a Ba<sub>3</sub>CaRu<sub>2</sub>O<sub>9</sub>(01-11) slab (P-3m1, #164) (top layer Ba<sub>2</sub>O (out of Ba<sub>3</sub>O), then O and, on the other side, top layer Ba (out of Ba<sub>3</sub>O), then O) was studied in r²SCAN, where its mean surface energy γ equals 1.11 J/m2, its energy of occupied surface states above the valence band maximum equals 0.18 eV and its mean direction-averaged surface stress (tensile positive) equals 0.5 N/m.
Within r²SCAN, a neutral O vacancy in orthorhombic Ba2SiO4 (Pnma) (site 4c at 0.49 0.25 0.58, O-rich) is found to have a formation energy before geometry optimization of 6.23 eV and a total magnetic moment change ΔM of 0.0 μB.